Formula; Space group; Case; Functional; Remark; Result
Cu4Pt3; R3, no. 146; neutral Vac_Cu center (site 1 of 2), 28-atom simulation cell; HSE06; -; electronic DOS in a window of about ±0.4 eV centered on the Fermi energy 0.468 states/eV per atom
gamma-CuTi; -; -; PBEsol; -; electronic DOS in a window of about ±0.4 eV centered on the Fermi energy 0.600 states/eV per atom
Al17NbPt12; P-31m, no. 162; -; BEEF-vdW; -; electronic DOS in a window of about ±0.4 eV centered on the Fermi energy 0.283 states/eV per atom
Ga5Ir2Ba; C2/m, no. 12; -; PBEsol; -; electronic DOS in a window of about ±0.4 eV centered on the Fermi energy 0.450 states/eV per atom
In2Au; Fm-3m, no. 225; Y_Au center, 1 out of 8; MS0; doubtful; electronic DOS in a window of about ±0.4 eV centered on the Fermi energy 0.334 states/eV per atom
TaCo7; Fm-3m; neutral Co-on-Ta antisite, 32-atom cell; OFR2; -; "electronic DOS in a window of about ±0.4 eV centered on the Fermi energy 0.986 states/eV per atom; spin polarization near EF -66.10 %; total spin moment ms of the cell 42.51 μ_B; maximum spin magnetic moment on a single atom 1.990 μ_B"
Al3Zr2Hf2; P6/mmm, no. 191; Nb_Zr center, 1 out of 12; PBEsol; -; electronic DOS in a window of about ±0.4 eV centered on the Fermi energy 0.591 states/eV per atom
Sc3Ru2Au; P4/mmm; -; r²SCAN+SOC; -; electronic DOS in a window of about ±0.4 eV centered on the Fermi energy 0.390 states/eV per atom
Al2PdPtZr2; P-6m2, no. 187; -; PBEsol; -; electronic DOS in a window of about ±0.4 eV centered on the Fermi energy 0.592 states/eV per atom
Rh2Mn3Se8; C2/m, no. 12; Mo_Mn center (site 1 of 2), 1 out of 6; PBEsol; "not the ground state; doubtful"; "electronic DOS in a window of about ±0.4 eV centered on the Fermi energy 0.543 states/eV per atom; spin polarization near EF -3.25 %; total spin moment ms of the cell 14.09 μ_B; maximum spin magnetic moment on a single atom 3.959 μ_B"
Ga3Zn4Sr2Ge; C222, no. 21; neutral Ge_Ga center (4-fold site), 30-atom simulation cell; r2SCAN; -; electronic DOS in a window of about ±0.4 eV centered on the Fermi energy 0.325 states/eV per atom
Cu3Au-type Ni3Mn; -; Zn_Mn center, 1 out of 8; GAM; -; "electronic DOS in a window of about ±0.4 eV centered on the Fermi energy 1.010 states/eV per atom; spin polarization near EF -44.82 %; total spin moment ms of the cell 38.06 μ_B; maximum spin magnetic moment on a single atom 3.575 μ_B"